{"formula": "CsCuS2O8", "sg": "P-1, No. 2", "xc": "DFT-r2SCAN", "O 2p electron count per atom (filled states)": 4.8, "mean energy of the filled oxygen 2p states measured from the valence band edge [eV]": -2.83}
{"formula": "La7In", "sg": "Fm-3m", "xc": "DFT-r2SCAN", "In 5p electron count per atom (filled states)": 2.0, "centre of gravity of the occupied In 5p states with respect to the Fermi energy [eV]": -1.44}